Compound; System; Functional; Remark; Result
the reaction TiH(NH)* → Ti(NH)* + H* on N/Ti-terminated TiN(100); -; r2SCAN+rVV10//rev-vdW-DF2; this method puts whole depositions too far uphill; ΔEr (each adsorbed species calculated separately) 1.26 eV
bare, step-free MnP-type NiSi(100) surface with Si as the terminating layer; terminated with the top layer 0.87 Å above the next ((Ni)) layer, (1×1) surface cell; PBEsol + Boltzmann transport; the same calculation in r2SCAN missed its lab check on pure metals; "surface diffuseness 1 − p (0 = fully specular) 0.349; direction-averaged (ρ − ρ_bulk)·d per surface of a thick film 8.12 μΩ cm nm; (ρ_film − ρ0)·t/2 for a thick film with two identical surfaces, j ∥ [010] 10.38 μΩ cm nm; (ρ_film − ρ0)·t/2 for a thick film with two identical surfaces, j ∥ [001] 5.89 μΩ cm nm; diffuse scattering fraction 1 - p before relaxation (0 for specular scattering) 0.357; surface-scattering contribution to the resistivity–thickness product per surface, thick-film limit, for fully diffuse scattering (p = 0) 23.31 μΩ cm nm"
CH3N(CH3)CHCHN(CH3)CH3 adsorbed on Co(0001); -; optB88-vdW//rev-vdW-DF2; the same calculation in rev-vdW-DF2 missed its lab check on binding energies; "harmonic Gibbs free energy of adsorption at 10 Pa and 200 °C -0.41 eV; harmonic Gibbs free energy of adsorption at 10 Pa and 300 °C -0.09 eV; harmonic Gibbs free energy of adsorption at 10 Pa and 400 °C 0.22 eV"
hydrogen adatom layer on the aluminum-terminated (001) surface of θ-CuAl2; periodic surface cell of 1.46 square nanometres; optB88-vdW//rev-vdW-DF2; "not checked against measurements; the surface itself rearranges"; "average formation energy per adsorbate at a coverage of 13.7 nm⁻², relative to gas-phase H2 -0.12 eV; average formation energy per adsorbate at a coverage of 16.4 nm⁻², relative to gas-phase H2 -0.12 eV; average formation energy per adsorbate at a coverage of 24.0 nm⁻², relative to gas-phase H2 -0.07 eV"